crystal	space group	functional	remark	highest zone-center phonon [cm-1]
LuNaTe2	P63/mmc	CAM-B3LYP+SOC	without LO-TO splitting	173
LaHfBiO6	P312	PBEsol	without LO-TO splitting	631